Simulation summary

1. MoTaTi2C3 (space group P-1), +0.5% biaxial strain in the (010) plane: DFT-PBEsol atomic volume 12 Å³ per atom
2. In5Lu3 (space group Cmmm): r²SCAN+SOC atomic volume 24 Å³ per atom
3. cadmium metaborate (space group I4/m), -3.6% uniaxial strain along [001]: GLLB-SC calculated minimum vertical band gap 5.674 eV
4. PtTiSr2O6 (space group P4/mbm): optB88-vdW (remark: doubtful: it includes the strain energy of another functional's geometry) E_form -2.7 eV per atom
5. PbNiCe (space group P6_3/mmc): PET-OMat-S (machine-learned potential) (remark: without LO-TO splitting) highest optical phonon frequency at Γ 176 1/cm
6. HfCo4Ge3 (space group I4/mmm): PET-OMat-S (machine-learned potential) incompressibility 164 GPa
7. Al8Au (space group I4/mmm), -1.5% biaxial strain in the (100) plane: DFT-r2SCAN atomic volume 16 Å³ per atom
8. iron carbide (space group P6_322), -2.25% biaxial strain in the (0001) plane: SCAN magnetization M 1.6 μB per atom [lab value: unstrained Fe3C (cementite, Pnma): saturation moment per atom = 1.2 μB (291 K, average per Fe atom at 18 C)]
9. C2H7N3O2 (space group P-1), -1.2% biaxial strain in the (010) plane: HSE06+D3 electron effective mass 3.17 mₑ
10. NbZr3Si2 (space group Cmcm): DFT-r2SCAN crystal density 6.335 g/cm^3, average nearest-neighbor distance ⟨d_NN⟩ 2.692 Å, lattice parameter a 5.270 Å, unit cell dimension b 9.287 Å, cell parameter along the c axis 9.057 Å, mean bond length between the Zr site and its 15 nearest neighbours 3.165 Å
11. PdK2F3I (space group Amm2): DFT-PBEsol calculated minimum vertical band gap 0.236 eV
12. InPt2Zr (space group P4/mmm): PET-OMAD-S (machine-learned potential) relative energy E_rel (reference: Fm-3m ordering) 129.8 meV per atom